DFT results

Task: estimate the HSE06+D3 result for HfSe2 (R-3m, no. 166) ((0001)-plane biaxial strain: +3%).
Answer: cell parameter a 3.849 Å, c-axis lattice parameter 19.19 Å, density 6.806 g/cm³, average nearest-neighbour interatomic distance 2.685 Å, shortest Se nearest-neighbour distance 2.685 Å and maximum distance from Se to its first-shell neighbors 2.685 Å
When unstrained HfSe2 (P-3m1) is measured, the density is 7.46 g/cm³.